First-principles data

double perovskite Cs2AgSbCl6 by PBE => lowest Γ-point phonon frequency excluding acoustic modes (imaginary reported as negative) 17.37 cm⁻¹, ε∞ (isotropic average) 4.322, directionally averaged long-wavelength refractive index 2.079, ne − no 0.000
Zn2SnSiO6 [R3] by MACE-MPA-0+D3(BJ) (machine-learned potential) => lowest Γ-point phonon frequency excluding acoustic modes (imaginary reported as negative) 117.6 cm⁻¹
tetragonal ordered Cd0.2Hg0.8S [I-4m2] by PBE => lowest Γ-point phonon frequency excluding acoustic modes (imaginary reported as negative) 23.95 cm⁻¹
rhombohedral ZnPbSSe [R3m] by PET-MAD-S 1.6 (machine-learned potential) => lowest Γ-point phonon frequency excluding acoustic modes (imaginary reported as negative) 33.94 cm⁻¹
RuSe2 [Pnnm] by LDA => lowest Γ-point phonon frequency excluding acoustic modes (imaginary reported as negative) 128.5 cm⁻¹
ZrNbN2 [P4/mmm], -1% uniaxial strain along [110] by PET-OMat-S (machine-learned potential) => lowest Γ-point phonon frequency excluding acoustic modes (imaginary reported as negative) -39.82 cm⁻¹
monoclinic ordered WGe0.25Si1.75 [Pm] by PET-OMat-S (machine-learned potential) => lowest Γ-point phonon frequency excluding acoustic modes (imaginary reported as negative) 128.3 cm⁻¹
rock salt TiN [Fm-3m], +0.75% isotropic strain within the (001) plane by GFN1-xTB (tight binding) => lowest Γ-point phonon frequency excluding acoustic modes (imaginary reported as negative) 269.8 cm⁻¹
monoclinic ordered Ge0.25Si0.75O2 [C2], at 12 gigapascals by SevenNet-l3i5 (machine-learned potential) => lowest Γ-point phonon frequency excluding acoustic modes (imaginary reported as negative) 81.42 cm⁻¹
tetragonal CsTlSn2Cl6 [P4/mmm] by PET-OMat-S (machine-learned potential) => lowest Γ-point phonon frequency excluding acoustic modes (imaginary reported as negative) -38.22 cm⁻¹
tetragonal In5NAs4 [I-4m2] by vdW-DF => lowest Γ-point phonon frequency excluding acoustic modes (imaginary reported as negative) 38.70 cm⁻¹
MoSSe, isolated sheet, isotropic in-plane strain of +1% by PET-OMAD-S (machine-learned potential) => lowest Γ-point phonon frequency excluding acoustic modes (imaginary reported as negative) 129.6 cm⁻¹